Calculated properties

r2SCAN+rVV10 run on monoclinic PdTe3Se2 in Cm, non-spin-polarized finished: density = 6.98 g/cm³, cohesive energy = 3.06 eV/atom, states at Fermi level = 0.065 per eV per atom
r2SCAN+rVV10 run on Na2ZnSe2 in Ibam finished: density = 3.87 g/cm³, energy above competing phases = 8 meV/atom, cohesive energy = 2.97 eV/atom
r²SCAN run on trigonal YTh5C4 in P-3m1, non-spin-polarized finished: density = 9.35 g/cm³, cohesive energy = 6.74 eV/atom, states at Fermi level = 0.843 per eV per atom
r2SCAN+rVV10 run on tetragonal Rb2SnTe5 in I4/mcm finished: density = 5.27 g/cm³, energy above competing phases = -25 meV/atom, cohesive energy = 2.87 eV/atom [lab value: Rb2SnTe5 (tetragonal): density 5.31 g/cm³ (X-ray density)]
r2SCAN+rVV10 run on triclinic KGa2I3Br4 in P1 finished: density = 4.04 g/cm³, cohesive energy = 2.74 eV/atom
r²SCAN run on SrCaRh4 in F-43m finished: density = 8.16 g/cm³, cohesive energy = 4.62 eV/atom, states at Fermi level = 1.21 per eV per atom
r2SCAN+rVV10 run on Ba2BiTaO6 in R-3 finished: density = 8.09 g/cm³, energy above competing phases = 6 meV/atom, cohesive energy = 6.08 eV/atom
r²SCAN run on monoclinic Cs2LuF5 in Cm finished: density = 5.22 g/cm³, cohesive energy = 4.88 eV/atom